DFT results

DFT (r2SCAN) run on Cu3Si3B2 in P1 finished: volume = 13.4 Å³/atom